First-principles data

## gaseous ZnCl2(AsH3), name: (arsine)dichlorozinc
ωB97X-D3(BJ) results
center–ligand internuclear distance R(Zn–Cl): 2.133 Å
Zn–As distance: 2.576 Å
smallest arsenic–zinc–chlorine angle: 102 °
∠(As–Zn–Cl)_max: 108 °
angle subtended at Zn by two Cl atoms: 150 °

## product adduct in the gas-phase ligand-exchange reaction of TaCl5 with Zn(C2H5)2 to give Ta(C2H5)Cl4 and Zn(C2H5)Cl, spin singlet
ωB97X-D3(BJ) results
Zn-Cl bond distance (bond that forms during the reaction): 2.41 Å
Mayer bond order of the new Zn–Cl bond made by the reaction: 0.43

## gaseous ZnCl(OPh), name: chloro(phenoxo)zinc
ωB97X-D3(BJ) results
Zn–Cl distance: 2.080 Å
Zn–O distance: 1.782 Å
Cl–Zn–O angle: 176 °

## gaseous ZnCl(NEt2)
PBE0-D3(BJ) results
coordination bond length Zn-Cl, central atom to ligand: 2.078 Å
coordination bond length Zn-N, central atom to ligand: 1.798 Å
intrinsic atomic orbital partial charge on the central zinc: 1.33 e
QTAIM charge on the central Zn: 1.08 e

## intermediate in the gas-phase ligand-exchange reaction ZnCl2 + BH3 → ZnHCl + BH2Cl, total spin 0, having both the existing and the new bonds
ωB97X-D3(BJ) results
length of the Zn–Cl bond that is cleaved in the reaction: 2.24 Å
Mayer bond index of the Zn-Cl bond that the reaction cleaves: 0.69
length of the B–H bond that is cleaved in the reaction: 1.29 Å
Mayer bond index of the B-H bond that the reaction cleaves: 0.60
Zn-H bond distance (bond that forms during the reaction): 1.74 Å
Mayer bond order of the new Zn–H bond made by the reaction: 0.38

## gaseous ZnCl2(NHMe2), name: dichloro(dimethylamine)zinc
ωB97X-D3(BJ) results
center–ligand internuclear distance R(Zn–Cl): 2.148 Å
Zn–N distance: 2.097 Å
angle subtended at Zn by two Cl atoms: 147 °
smallest chlorine–zinc–nitrogen angle: 106 °
∠(Cl–Zn–N)_max: 107 °

## homogeneous gas reaction in which ZnCl2 and Si2H6 swap ligands to yield ZnHCl and SiH3SiH2Cl
ωB97X-D3(BJ) results
Zn–Cl interatomic distance for the bond that reacts in the first reactant: 2.08 Å
Mayer bond order in reactant 1 of the Zn–Cl bond involved in the reaction: 1.10
atomic charge of Zn in the first reactant from Hirshfeld population analysis: 0.56 e
r(Si-H) for the reacting bond of reactant 2: 1.49 Å
second-reactant Mayer bond order for the Si–H bond that undergoes reaction: 0.95
Hirshfeld stockholder charge on the Si atom where the second reactant reacts: 0.2 e

## intermediate in the gas-phase ligand-exchange reaction ZnCl2 + AlH(CH3)2 → ZnHCl + Al(CH3)2Cl, total spin 0, having both the existing and the new bonds
ωB97X-D3(BJ) results
length of the Zn–Cl bond that is cleaved in the reaction: 2.34 Å
Mayer bond index of the Zn-Cl bond that the reaction cleaves: 0.57
length of the Al–H bond that is cleaved in the reaction: 1.81 Å
Mayer bond index of the Al-H bond that the reaction cleaves: 0.32
Zn-H bond distance (bond that forms during the reaction): 1.64 Å
Mayer bond order of the new Zn–H bond made by the reaction: 0.64

## reactant complex for gas-phase abstraction from ZnCl2 by SiCl3 to give ZnCl and SiCl4, S = 1/2
ωB97X-D3(BJ) results
length of the Zn–Cl bond that is cleaved in the reaction: 2.13 Å
Mayer bond index of the Zn-Cl bond that the reaction cleaves: 0.97
Si-Cl bond distance (bond that forms during the reaction): 3.15 Å
Mayer bond order of the new Si–Cl bond made by the reaction: 0.11

## reactant complex (RC) for the ligand-exchange reaction ZrCl4 + Zn(C2H5)2 → Zr(C2H5)Cl3 + Zn(C2H5)Cl in the gas phase, spin singlet
ωB97X-D3(BJ) results
Zn-Cl bond distance (bond that forms during the reaction): 2.72 Å
Mayer bond order of the new Zn–Cl bond made by the reaction: 0.18